At the PET-OMAD-S+D3(BJ) (machine-learned potential) level, MgCaSe2 in Cmcm (remark: without LO-TO splitting) shows a highest zone-center phonon of 320 cm-1.